Simulation summary

crystal, space group, case, functional, remark, result
cubic potassium metatantalate, -, +1% uniaxial strain along [111], r²SCAN, -, energy relative to the unstrained structure 1.084 meV/atom; uniaxial tensile stress (negative in compression) 2.735 GPa
1T-hafnium(IV) sulfide, -, +3% uniaxial strain along [1-100], rev-vdW-DF2, -, energy relative to the unstrained structure 7.888 meV/atom; uniaxial tensile stress (negative in compression) 3.877 GPa
HfSnO4, C2/c, +1.5% biaxial strain in the (100) plane, r²SCAN+SOC, -, energy relative to the unstrained structure 6.473 meV/atom; mean in-plane normal stress in the tension-positive convention 5.925 GPa
yttrium disilicide, P6/mmm, "+3.6% uniaxial strain along [1-100], other dimensions held", LDA, doubtful, energy relative to the unstrained structure 6.706 meV/atom
black orthorhombic caesium lead triiodide, -, -2.4% uniaxial strain along [100], r²SCAN+rVV10, -, energy relative to the unstrained structure 1.047 meV/atom; uniaxial tensile stress (negative in compression) -0.319 GPa
ZrSiC2, P6_3mc, "-2.25% biaxial strain in the (0001) plane, other dimensions held", vdW-DF2, -, energy relative to the unstrained structure 14.77 meV/atom; mean in-plane normal stress in the tension-positive convention -7.774 GPa
Cd4ZnSeTe4, I-4m2, "-2.25% biaxial strain in the (001) plane, other dimensions held", r²SCAN, -, energy relative to the unstrained structure 10.15 meV/atom; mean in-plane normal stress in the tension-positive convention -2.341 GPa
In2Ga3As2Sb3, R3m, +1% biaxial strain in the (10-10) plane, PET-OMAD-S (machine-learned potential), -, energy relative to the unstrained structure 1.576 meV/atom; mean in-plane normal stress in the tension-positive convention 0.895 GPa
MgTiIrAl, F-43m, +0.8% biaxial strain in the (001) plane, r²SCAN, -, energy relative to the unstrained structure 1.023 meV/atom; mean in-plane normal stress in the tension-positive convention 1.479 GPa
barium calcium tungsten oxide, C2/m, +1% uniaxial strain along [001], PET-OMat-S (machine-learned potential), -, energy relative to the unstrained structure 0.675 meV/atom; uniaxial tensile stress (negative in compression) 1.429 GPa
ScGa2AlN4, Amm2, +1.5% uniaxial strain along [100], GGA-PBEsol, -, energy relative to the unstrained structure 1.789 meV/atom; uniaxial tensile stress (negative in compression) 3.393 GPa
Ga3AlAsSb3, Pmm2, -1.2% biaxial strain in the (100) plane, SevenNet-0 (machine-learned potential), -, energy relative to the unstrained structure 2.015 meV/atom; mean in-plane normal stress in the tension-positive convention -0.955 GPa
2H-gold, -, "+1% uniaxial strain along [11-20], other dimensions held", EAM (force field), -, energy relative to the unstrained structure 1.169 meV/atom; uniaxial tensile stress (negative in compression) 2.237 GPa
trilithium nitride, Pm-3m, -1.5% uniaxial strain along [001], MS-PBEl, -, energy relative to the unstrained structure 1.667 meV/atom; uniaxial tensile stress (negative in compression) -1.656 GPa
TiSnS4, P-3m1, "+2.25% biaxial strain in the (0001) plane, other dimensions held", MACE-MPA-0+D3(BJ) (machine-learned potential), -, energy relative to the unstrained structure 11.04 meV/atom; mean in-plane normal stress in the tension-positive convention 3.670 GPa
InAlP2, I-42d, +3% biaxial strain in the (001) plane, rVV10, -, energy relative to the unstrained structure 12.71 meV/atom; mean in-plane normal stress in the tension-positive convention 2.784 GPa